Computed values

Ti$_2$TaCu$_6$ in P6/mmm, No. 191, (11$\bar{2}$0)-oriented surface, d$_{slab}$ = 10.9 Å by SG4 (remark: doubtful: it includes the strain energy of another functional's geometry) -> surface energy 2.51 J/m2